Simulation summary

With r²SCAN+rVV10, we obtain for B2S2O9 (C2) an energy above the convex hull of 0.0 meV atom⁻¹, a cohesive energy of the solid of 5.20 eV per atom and a density of 2.81 g/cm^3.

Calculations on NiS2O6F2 (P-3) with r²SCAN+U+rVV10 yield an energy above the convex hull of 0.0 meV atom⁻¹ and a density of 3.08 g/cm^3.

Calculations on Ca(SCN)₂ (C2/c, no. 15) with DFT-r2SCAN yield an energy above the convex hull of 193 meV atom⁻¹, a cohesive energy of the solid of 5.20 eV per atom and a density of 2.14 g/cm^3.

With r²SCAN+U, we obtain for MnF4 (I41/a) an energy above the convex hull of 0.0 meV atom⁻¹ and a density of 3.61 g/cm^3.